| Compound | System | Functional | Remark | Result |
|---|---|---|---|---|
| gallium nitride (GaN) | complex of an indium substitutional on gallium and an interstitial fluorine atom, charge 0, spin 1/2, about C1 symmetry, nucleus: Ga with 4 N at 1.93 to 1.99 Å and 1 F at 2.01 Å, 1.99 Å from the atom with the most spin | DD-PBE0 on HSE06 geometries | this charge is never the stable one | quadrupole coupling eQVzz/h of ⁶⁹Ga -16.8 MHz; net spin on the atom (in its Voronoi cell) -0.007 electrons |
| beta-Ga2O3 | complex of a nitrogen substitutional on oxygen and a zinc substitutional on gallium, charge +3, spin 1/2, on the Ga site with 4 O at a mean 1.84 Å and the O site with 3 Ga at a mean 1.91 Å, about Cs symmetry, nucleus: Ga with 6 O at 1.86 to 2.25 Å, 2.62 Å from the atom with the most spin | r2SCAN on HSE06 geometries | the sign means little, as η is near 1 | quadrupole coupling eQVzz/h of ⁶⁹Ga -34.0 MHz |